Simulation summary

[PBE+D3(BJ)] Ga2NP [P-4m2] (remark: doubtful: it includes the strain energy of another functional's geometry): E_mix (ref. GaP and GaN, both F-43m) = 221.6 meV atom⁻¹